Simulation summary

When a Ga atom (neighbours O at 1.80, 1.84 and 1.93 Å; H at 1.65 Å; nearest metal Zn at 3.05 Å; 1.65 Å from the defect) at an O vacancy holding one H (charge +1; as H on metal; the missing O was bonded to 1 In, 1 Ga and 2 Zn; nearest metals Ga at 1.9 Å, Zn at 2.1 Å, Zn at 2.5 Å, In at 2.6 Å and Ga at 3.5 Å) in a-InGaZnO4 obtained at a quenching rate of 3 K ps⁻¹ is calculated with HSE06 ΔSCF on r2SCAN geometries (remark: not checked against measurements; a learned potential made the glass; without the cell's charged background, about 0.2 eV higher per unit of positive charge), the core-level Ga 2p binding-energy shift (relative to its element's mean in the defect-free film) is -0.03 eV.